DFT results

| Formula | Space group | Case | Functional | Remark | Result |
|---|---|---|---|---|---|
| β-Ga2O3 | C2/m | N dopant on an O site, O site in a shell of 3 Ga, mean radius 1.91 Å, charge states +4 and +3 with net moments of 1 μB and 0 μB respectively | HISS | it has rearranged away from the named sites; the same atoms are lower as another defect; one charge is never the lowest (negative U); the spin is unsure; the host also self-traps holes; such barriers missed their lab check, and real ones can be far lower | classical barrier to hole trapping by the defect in charge state +3, from configuration-coordinate curves 0.00 eV; Marcus barrier height for hole trapping at the defect with charge +3 0.00 eV |
| monoclinic HfO2 | - | Mo interstitial, spin-polarized, total moment 1 μB at charge state +1 and 0 μB at charge state 0 | r2SCAN | the spin is unsure; such barriers missed their lab check, and real ones can be far lower | electron capture barrier Eb (classical, CCD, initial charge state q = +1) 0.02 eV; activation barrier for capture of an electron at charge +1, Marcus model 0.02 eV |